Simulation summary

Formula	System	Method	Remark	ΔE_ads (negative means binding) [eV]
ZrCl4 adsorption on OH- and H-covered Si(100)-2×1, one OH and one H per dimer, all OH on the same side of the row	not dissociated, surface concentration 0.85E14 cm-2	RPA+rSE@PBEsol//r2SCAN+rVV10	not checked against measurements	-1.39
HNMe2 adsorbed on α-cristobalite SiO2(101) with 4.9 Si-CH3 per nm²	not dissociated, surface concentration 0.61E14 cm-2	RPBE-D3//r2SCAN+rVV10	not checked against measurements	-0.41
H2O adsorbed on hydroxylated monoclinic HfO2(-111), with 2.3 terminal OH, 2.3 bridging OH and 2.3 H2O per nm²	not dissociated, surface concentration 0.76E14 cm-2	RPA@PBEsol//r2SCAN+rVV10	not checked against measurements	-0.89
Hf(NEt2)4 adsorbed on hydroxylated α-Al2O3(0001), with 15.3 bridging OH per nm²	not dissociated, surface concentration 0.73E14 cm-2	ωB97M-V//r2SCAN+rVV10	not checked against measurements	-1.40